DD-r2SCAN predicts that Ta on In's site in zinc-blende InP in F-43m (net spin 1 μB at charge +1 and 2 μB at charge 0) has an offset ΔQ of the potential energy curve minima for charge states +1 and 0 of 1.42 amu^½ Å and a largest single-atom relaxation between charge states +1 and 0 of 0.04 Å.

DFT-r2SCAN predicts that O_N in Si2N2O in Cmc2_1 (net magnetization 1 μB (q = 0), 0 μB (q = -1), metastable geometry for q = -1) (remark: one charge is never the lowest (negative U)) has an offset ΔQ of the potential energy curve minima for charge states 0 and -1 of 2.07 amu^½ Å and a largest single-atom relaxation between charge states 0 and -1 of 0.32 Å.

DFT-HSE06 predicts that an O vacancy near the interface of Hf0.5Zr0.5O2/SiO2 on the (001) surface of Si (2.1 Å into the amorphous SiO2 from interface 2, the first interface of SiO2 with Hf0.5Zr0.5O2, at a site bonded to 2 Si) (remark: one site in one model; one charge is only metastable; includes a wider rearrangement of the stack; this method missed its lab check; includes rebonding) has a total mass-weighted displacement, +2/0 of 25.5 amu^½ Å.

DFT-HSE06 gives interstitial O in cubic Y2O3 in Ia-3 (net spin 0 μB at charge 0 and 1 μB at charge -1, in a metastable form at charge 0) (remark: one charge is never the lowest (negative U)) an offset ΔQ of the potential energy curve minima for charge states 0 and -1 of 5.58 amu^½ Å and a largest single-atom relaxation between charge states 0 and -1 of 1.08 Å.

DD-r2SCAN predicts that P on N's site next to a vacancy of N in wurtzite GaN in P63mc (net spin 1 μB at charge +2 and 0 μB at charge +1) (remark: one charge is never the lowest (negative U)) has an offset ΔQ of the potential energy curve minima for charge states +2 and +1 of 3.34 amu^½ Å and a largest single-atom relaxation between charge states +2 and +1 of 0.24 Å.

HISS gives the (C_O + V_O) complex in alpha-Al2O3 in R-3c (net magnetization 0 μB (q = +2), 1 μB (q = +1), metastable geometry for q = +2) an offset ΔQ of the potential energy curve minima for charge states +2 and +1 of 4.34 amu^½ Å and a largest single-atom relaxation between charge states +2 and +1 of 0.73 Å.

DFT-HSE06 gives C on O's site in hexagonal La2O3 in P-3m1 (net spin 1 μB at charge +3 and 2 μB at charge +2, in a metastable form at charge +2) (remark: one charge is never the lowest (negative U)) an offset ΔQ of the potential energy curve minima for charge states +3 and +2 of 4.70 amu^½ Å and a largest single-atom relaxation between charge states +3 and +2 of 0.32 Å.

HISS gives the (Al_Si + B_Si) complex in Si (total magnetization (μB): 0 for q = 0, 1 for q = -1) an offset ΔQ of the potential energy curve minima for charge states 0 and -1 of 2.66 amu^½ Å and a largest single-atom relaxation between charge states 0 and -1 of 0.43 Å.

HISS predicts that C_O in HfO2 in Pca2_1 (O site with 4 Hf ligands, mean bond length 2.18 Å, net spin moment 0 μB when the charge is +4 and 1 μB when it is +3, metastable geometry at charge +3) (remark: it has rearranged away from the named sites) has an offset ΔQ of the potential energy curve minima for charge states +4 and +3 of 5.75 amu^½ Å and a largest single-atom relaxation between charge states +4 and +3 of 0.30 Å.

DFT-r2SCAN gives Ir on Al's site in wurtzite AlN in P63mc (net spin 1 μB at charge -3 and 0 μB at charge -4) (remark: an unsure charge correction; one charge would lose its carrier to a band) an offset ΔQ of the potential energy curve minima for charge states -3 and -4 of 4.99 amu^½ Å and a largest single-atom relaxation between charge states -3 and -4 of 0.31 Å.

DD-r2SCAN predicts that the (C_Ge + N_Ge) complex in Ge (total magnetization (μB): 1 for q = 0, 0 for q = -1) has an offset ΔQ of the potential energy curve minima for charge states 0 and -1 of 1.52 amu^½ Å and a largest single-atom relaxation between charge states 0 and -1 of 0.12 Å.

DD-r2SCAN gives Ta_Hf in ordered Hf0.5Zr0.5O2 in Pc (total magnetization (μB): 0 for q = -3, 1 for q = -4) an offset ΔQ of the potential energy curve minima for charge states -3 and -4 of 7.48 amu^½ Å and a largest single-atom relaxation between charge states -3 and -4 of 0.41 Å.